Simulation summary

Crystal & Symmetry & Case & Functional & Result \\
\hline
TaNi2Al3 & P4/mmm & - & DFT-LDA & electronic density of states near the Fermi level (within about 0.2 eV) 0.384 states/eV per atom \\
Ba3Zr2TaO9 & P-3m1 & N substituting for O (next to 2 Zr), 1 in 18 & HSE06 hybrid DFT & electronic density of states near the Fermi level (within about 0.4 eV) 0.139 states/eV per atom \\
K2MnI6 & Fm-3m & - & r2SCAN meta-GGA & cell volume per atom 39.4 Å³ per atom \\
TiRhP & P31m & neutral Vac_Ti, 27-atom cell, chemical potentials of the pure elements & r2SCAN meta-GGA & defect formation energy 2.86 eV \\
CoCu4Al5 & C2/m & (100) surface, 15.0 Å film & MS0 & theoretical energy band gap 0.00 eV \\
BeZnTe2 & Cm & - & DFT (PBEsol) & formation energy -0.36 eV atom⁻¹ \\
Zr2Nb & P4/nmm & (001) surface, 11.3 Å thick film & optB88-vdW & electronic density of states near the Fermi level (within about 0.2 eV) 1.578 states/eV per atom \\
Cu2HgGeS3Te & Cm & (010) surface, 11.9 Å thick film & r2SCAN meta-GGA & surface energy 0.40 J/m^2 \\
Hf2MnIr & Fm-3m & neutral Hf vacancy, 32-atom cell & DFT (PBEsol) & electronic density of states near the Fermi level (within about 0.4 eV) 0.797 states/eV per atom \\
InAl5Te3Se3 & Cm & - & PET-OMAD-S+D3(BJ) (machine-learned potential) & VRH shear modulus G 14.72 GPa; isotropic Young's modulus in the Voigt–Reuss–Hill (VRH) scheme 37.53 GPa; ω_max(Γ) of the simulation cell 444.5 cm^-1; Poisson's ratio (Voigt–Reuss–Hill average) 0.275 \\
Hf2GaN & R-3m & Pb_Hf, 1-in-14 replacement & HSE06 hybrid DFT & electronic density of states near the Fermi level (within about 0.4 eV) 0.293 states/eV per atom \\
Fe2Pt2Ni5 & C2/m & (100) surface, 12.0 Å thick film & DFT (PBEsol) & theoretical energy band gap 0.00 eV \\